First-principles data

Al substituting for Si in ThSi2-type YSi2 (I41/amd) (1 in 20) was studied in DFT (PBEsol), where its energy of substitution equals 0.0 eV.
Within r2SCAN meta-GGA, a Hf-for-Zr substitution (13-fold site) in Zn₂AgZr₃ (No. 123) (1 in 12) (remark: doubtful: it includes the strain energy of another functional's geometry) is found to have an energy of substitution of 0.2 eV.
A Cl-for-S substitution (3-fold site) in PbAgAsS₃ (No. 14) (1 in 12) was studied in DFT-LDA (remark: doubtful: it includes the strain energy of another functional's geometry), where its energy of substitution equals -0.2 eV.
Within rVV10, Sb substituting for Mo (site 2 of 2) in TiMo2S6 (Cm) (1 in 6) is found to have an energy of substitution of 3.8 eV.
An Al-for-Sn substitution in SnGe₄SSe₄ (No. 160) (1 in 4) was studied in HSE06 hybrid DFT (remark: doubtful: it includes the strain energy of another functional's geometry), where its energy of substitution equals -0.3 eV.
Within DFT (PBEsol), a Zr-for-Hf substitution in SnPd₉Hf₂ (No. 123) (1 in 4) is found to have an energy of substitution of 0.2 eV.
Pb substituting for In in InAl2As3 (Cc) (1 in 8) was studied in DFT-LDA (remark: doubtful: it includes the strain energy of another functional's geometry), where its energy of substitution equals 1.3 eV.
Within r2SCAN meta-GGA, an In-for-Fe substitution in NiPt₂Fe (No. 123) (1 in 8) is found to have an energy of substitution of -0.2 eV.
Be substituting for O in 2H-BaNiO3 (P63/mmc) (1 in 18) was studied in r2SCAN+rVV10, where its energy of substitution equals 1.1 eV.
An Ir-for-Cu substitution (site 2 of 2) in kesterite ZnCu₂GeTe₄ (1 in 8) was studied in SCAN+rVV10 (remark: doubtful: it includes the strain energy of another functional's geometry), where its energy of substitution equals 1.4 eV.
Cs substituting for Ba in Ba2Nb5O9 (P4/mmm) (1 in 4) was studied in mBEEF (remark: doubtful: it includes the strain energy of another functional's geometry), where its energy of substitution equals 2.7 eV.
Al substituting for Mg in MgYZn4 (P6/mmm) (1 in 6) was studied in r2SCAN-L (remark: doubtful: it includes the strain energy of another functional's geometry), where its energy of substitution equals 0.2 eV.
An I-for-Se substitution (next to 3 Sb) in Ge₂Sb₄Se₃Te₅ (No. 8) (1 in 9) was studied in r2SCAN meta-GGA (remark: doubtful: it includes the strain energy of another functional's geometry), where its energy of substitution equals 0.4 eV.
Si substituting for C (site 1 of 6) in Ta2Mo3CrC6 (P3m1) (1 in 24) was studied in SCAN+rVV10 (remark: doubtful: it includes the strain energy of another functional's geometry), where its energy of substitution equals 2.9 eV.
K substituting for Ba (5-fold site) in Ba2OFAt (C2/m) (1 in 12) was studied in r2SCAN+rVV10, where its energy of substitution equals 4.1 eV.
Within SevenNet-l3i5 (machine-learned potential), a Cu-for-Rh substitution (site 2 of 2) in Rh₆HfSb (No. 123) (1 in 24) is found to have an energy of substitution of 0.2 eV.
Within r2SCAN meta-GGA, a Sb-for-Mg substitution (site 3 of 3) in Zn₅Mg₃O₈ (No. 160) (1 in 9) is found to have an energy of substitution of 6.5 eV.
A Bi-for-Te substitution in NbCu₃S₂Te₂ (No. 35) (1 in 8) was studied in DFT-LDA (remark: doubtful: it includes the strain energy of another functional's geometry), where its energy of substitution equals 1.7 eV.
A Sr-for-Yb substitution in Yb₄As₃ (No. 220) (1 in 16) was studied in MS2 (remark: doubtful: it includes the strain energy of another functional's geometry), where its energy of substitution equals 0.5 eV.
A Cu-for-Au substitution in AlAu₂Zr₃ (No. 227) (1 in 8) was studied in PET-OMat-S (machine-learned potential), where its energy of substitution equals 0.6 eV.
Within r2SCAN+D3(BJ)+SOC, a Ti-for-Zr substitution in InZr₃Hf₃ (No. 176) (1 in 12) (remark: doubtful: it includes the strain energy of another functional's geometry) is found to have an energy of substitution of 0.3 eV.
A Ni-for-Cu substitution in BiCuAu₅ (No. 123) (1 in 4) was studied in r2SCAN+rVV10, where its energy of substitution equals 0.5 eV.
A vanadium-for-Mo substitution in MoScCa₂O₆ (No. 12) (1 in 4) was studied in HSE06 hybrid DFT (remark: doubtful: it includes the strain energy of another functional's geometry), where its energy of substitution equals -1.7 eV.
Within DFT (PBEsol), Zn substituting for Al in double perovskite Sr2AlTaO6 (Fm-3m) (1 in 4) is found to have an energy of substitution of 6.3 eV.